Formula  Space group  System  Functional  Remark  Result
rhombohedral ordered Hg0.25Mg0.75S  R3m, #160  -  PET-MAD-S 1.6+D3(BJ) (machine-learned potential)  -  c44 16.14 GPa; Poisson's ratio ν_H in the Hill approximation 0.363; speed of sound (longitudinal, polycrystalline) 4.801 km/s; polycrystalline shear wave velocity 2.227 km/s; Debye temperature Θ_D from the average sound velocity 261.9 K
tetragonal LaLuMg3Sc  I4/mmm, #139  -  PBEsol  without LO-TO splitting  highest Γ-point phonon frequency 239 1/cm
tetragonal As4CdIn2Si  I-42m, #121  -  rSCAN  -  computed smallest direct gap 0.560 eV
tetragonal Al5Cu4Ru  P4/mmm, #123  -  MACE-MPA-0 (machine-learned potential)  without LO-TO splitting  highest Γ-point phonon frequency 347 1/cm
cubic F6IrKRb2  Fm-3m, #225  -  ωB97X  -  computed smallest direct gap 9.982 eV
monoclinic Cu2GeMgSeTe3  Cm, #8  -  HSE06  -  ΔE_f -0.45 eV/atom
delafossite O2PdRh  -  -1% [11-20] uniaxial strain  revTPSS  -  average DOS within approximately ±0.2 eV of the Fermi level 0.150 states/eV per atom; ⟨v_F⟩ 5.826 10⁵ m/s
tetragonal Hf4PdPt  P4/mmm, #123  -  HSE06  -  average volume per atom 19.5 Å³ per atom